Simulation summary

Q: What does DFT-HSE06 give for the Fe$_{\mathrm{Ir}}$ defect (next to 3 Al and 6 Th) in ThIrAl in #157 (1 out of 9)?
A: The density of states within about 0.4 eV of the Fermi level is 0.508 states/eV per atom.

Task: estimate the DFT-HSE06 result for LaCoBC in #129.
Answer: density of states within about 0.4 eV of the Fermi level 0.368 states/eV per atom, spin polarisation near the Fermi level -49.11 % and largest spin moment on one atom 1.659 μB

Q: What does DFT-PBEsol give for Cd substituting for Sn in Pd9Ag2Sn in P4/mmm (1 in 4)?
A: The density of states within about 0.4 eV of the Fermi level is 0.866 states/eV per atom.

Task: estimate the HISS result for the Au$_{\mathrm{Ir}}$ defect (next to 3 In and 6 Y) in Y$_{3}$Ir$_{2}$In$_{4}$ in #174 (doped with 25% gold).
Answer: density of states within about 0.4 eV of the Fermi level 0.369 states/eV per atom

Task: estimate the DFT-r2SCAN result for the Cd$_{\mathrm{Fe}}$ defect in L21 FeCo$_{2}$Ga (1 out of 8).
Answer: density of states within about 0.4 eV of the Fermi level 0.540 states/eV per atom, spin polarisation near the Fermi level -31.54 %, net spin moment of the cell 38.34 μB and largest spin moment on one atom 2.991 μB

Q: What does DFT-HSE06 give for the W$_{\mathrm{Pt}}$ defect (11-fold site) in Pt$_{2}$Ge in #157 (1 out of 18)?
A: The density of states within about 0.4 eV of the Fermi level is 0.220 states/eV per atom.

Q: What does BEEF-vdW give for the Bi$_{\mathrm{Sn}}$ defect (9-fold site) in La$_{10}$Sn$_{4}$O$_{3}$ in #139 (1 out of 8)?
A: The density of states within about 0.4 eV of the Fermi level is 0.990 states/eV per atom.

Task: estimate the DFT-r2SCAN result for Hf$_{3}$Pd$_{4}$Ge$_{2}$Si$_{2}$ in #12.
Answer: density of states within about 0.4 eV of the Fermi level 0.293 states/eV per atom